{"compound": "a-InGaZnO4 obtained at a quenching rate of 270 K ps⁻¹", "system": "Ga atom (bonded to 4 O; 3.15 Å from the defect) at interstitial H (charge -1; as H on metal; nearest metals Zn at 1.6 Å, Zn at 2.0 Å, In at 2.7 Å, Ga at 2.8 Å and Zn at 3.1 Å)", "method": "DFT (r2SCAN)", "remark": "not checked against measurements; a learned potential made the glass; usually not the lowest form at this charge; includes a lasting rearrangement of the glass; without the cell's charged background, about 0.2 eV higher per unit of positive charge; with the core hole its sign may differ", "Ga 1s binding energy shift without final-state effects, relative to the Ga average in the defect-free film [eV]": -0.25, "initial-state chemical shift of the Ga 1s XPS binding energy from the same atom's defect-free value [eV]": -0.02}